DFT results

Calculations on the band of the Si-O stretch of OH bonded to Si (the 2nd highest in wavenumber of 3 such; one mode per cell) at the reacting site after the step (O)2Hf(NEtMe)2* + H2O → (O)2Hf(NEtMe)(OH)* + HNEtMe (earlier: Hf(NEtMe)4 binds at O-H and loses NEtMe as HNEtMe, then the grafted group loses NEtMe as HNEtMe to another O-H) on amorphous SiO₂ with a surface OH density of 4.1 nm⁻² (1.5 nm² supercell) with rev-vdW-DF2 (remark: such values missed their lab check in r2SCAN+rVV10; one small patch, and a learned potential made the glass; the product may have lower forms) yield a wave number (harmonic) of 990 cm-1.